Within LAK on r2SCAN geometries, an O atom (bonded to 2 In and 2 Ga at 1.91 to 2.23 Å) in amorphous InGaZnO4 quenched at 3 K/ps (defect-free, quenched sample 1) (remark: such values missed their lab check; a learned potential made the glass) is found to have a ¹⁷O quadrupole coupling C_Q (eQV_zz/h) of -1.96 MHz.

the gas-phase dissociative electron attachment e⁻ + Ta(tBu)F4 → Ta(tBu)F3 + F⁻ was studied in r2SCAN-D4//ωB97X-D3(BJ) (remark: not checked against measurements), where its thermodynamic threshold (T = 0 K) equals 2.88 eV.

Within PBE0-D3(BJ)//ωB97X-D3(BJ), gaseous MoF2(NH2) (name: amidodifluoromolybdenum) (remark: not checked against measurements) is found to have an ionisation energy (vertical) of 8.89 eV, an AIE of 8.38 eV and a VEA of 0.57 eV.

The reaction O-H* + Ru(EtCp)2 → O-Ru(EtCp)* + EtCpH (Ru(EtCp)2 = bis(ethylcyclopentadienyl)ruthenium) at a full inhibitor layer of hexamethyldisilazane (bound by SiMe3(NHSiMe3) + H* → SiC3H9* + SiC3H11N; 2.8 per nm²) on amorphous SiO2 surface with an OH density of 4.1 nm⁻² (1.45 nm² cell, gas at 10 Pa) was studied in transition-state theory on rev-vdW-DF2//r2SCAN+rVV10 (remark: not checked against measurements; from a constrained structure, not a true saddle; one patch of a glass that a learned potential made; the slab has a lower form; with estimated vibrations), where its log10 of the first-order rate constant for reaction of the adsorbed species, in s⁻¹, at 250 °C equals -41.8.